First-principles data

## orthorhombic Ga₅AlN₆ [Pmm2, No. 25], neutral point defect V_Ga (site 2 of 3), 48-site supercell
r2SCAN+D4 results
net spin magnetisation per cell: 3 Bohr magnetons
maximum site-projected spin moment: 0.577 Bohr magnetons

## trigonal GaAl₂N₃ [P31m, No. 157], point defect C_N (next to 2 Al and 2 Ga), site fraction 1/18
GGA-PBEsol results
net spin magnetisation per cell: 0.999 Bohr magnetons
maximum site-projected spin moment: 0.256 Bohr magnetons